Within DFT (r2SCAN), Cu substituting for Ni (site 3 of 4) in Fe6PtPdNi4 (P4mm) (25% Cu) is found to have a DOS within ~0.4 eV of EF of 0.633 states/eV per atom, a spin polarization near EF of -55.29 %, a cell spin magnetic moment of 20.08 μB and a maximum local spin moment of 3.006 μB. Zr3SiGe2 (C2/c) was studied in DFT (r2SCAN), where its DOS within ~0.4 eV of EF equals 0.343 states/eV per atom and its enthalpy of mixing ΔH_mix from the Cmcm end members ZrSi and ZrGe equals 7.519 meV atom⁻¹. Within DFT-PBEsol, a neutral vacant nitrogen site in HfZrN2 (P-6m2) (cell size N_atoms = 48) is found to have a DOS within ~0.4 eV of EF of 0.280 states/eV per atom. Within DFT-PBEsol, MnCu3Te4 (P-43m) is found to have a DOS within ~0.4 eV of EF of 0.580 states/eV per atom, a spin polarization near EF of 24.26 % and a maximum local spin moment of 2.983 μB. A molybdenum substitutional on tantalum (site 2 of 2) in TaIr (Pmma) (1-in-12 replacement) was studied in rev-vdW-DF2, where its DOS within ~0.4 eV of EF equals 0.743 states/eV per atom. Within MS-B86bl, an oxygen substitutional on nitrogen in NbO-type molybdenum mononitride (1-in-12 replacement) is found to have a DOS within ~0.4 eV of EF of 0.371 states/eV per atom. Within DFT (LDA), CoAl2 (P4/mmm) is found to have a DOS within ~0.4 eV of EF of 0.440 states/eV per atom. PrCrO4 (I41/amd) was studied in v2-sregTM, where its DOS within ~0.4 eV of EF equals 0.753 states/eV per atom, its spin polarization near EF equals 99.99 % and its maximum local spin moment equals 1.772 μB. Within DFT-PBEsol, a silicon substitutional on antimony in CsNaSb (I4/mmm) (1-in-10 replacement) is found to have a DOS within ~0.4 eV of EF of 0.304 states/eV per atom. Neutral antisite zirconium on the cobalt sublattice in Zr3Co2Au (P4/mmm) (cell size N_atoms = 24) was studied in N12, where its DOS within ~0.4 eV of EF equals 1.087 states/eV per atom, its spin polarization near EF equals 0.14 %, its cell spin magnetic moment equals 0.390 μB and its maximum local spin moment equals 0.152 μB. MnPt14Pd (P4/mmm) was studied in DFT-PBEsol, where its DOS within ~0.4 eV of EF equals 1.329 states/eV per atom, its spin polarization near EF equals 8.89 % and its maximum local spin moment equals 3.723 μB. Within hybrid DFT (HSE06), a neutral vacant zirconium site in Hf3ZrC4 (Pm-3m) (cell size N_atoms = 32) (remark: doubtful: the cell's symmetry or starting geometry may have kept it from a lower structure) is found to have a DOS within ~0.4 eV of EF of 0.188 states/eV per atom. Within r²SCAN+SOC, a silver substitutional on titanium (next to 12 Co and 4 Ti) in Ti3NbCo8 (Cm) (1-in-9 replacement) is found to have a DOS within ~0.4 eV of EF of 1.317 states/eV per atom. MgLaCu2Al (I-4m2) was studied in r²SCAN+rVV10, where its DOS within ~0.4 eV of EF equals 0.714 states/eV per atom. A neutral Hf vacancy (site 1 of 3) in Hf5CrN6 (P2/m) (24-atom cell) was studied in hybrid DFT (HSE06), where its DOS within ~0.4 eV of EF equals 0.179 states/eV per atom, its spin polarization near EF equals -14.42 %, its cell spin magnetic moment equals 4.769 μB and its maximum local spin moment equals 2.415 μB. Within optB88-vdW, a chromium substitutional on titanium in Cu3Au-type TiIr3 (1-in-8 replacement) is found to have a DOS within ~0.4 eV of EF of 0.697 states/eV per atom.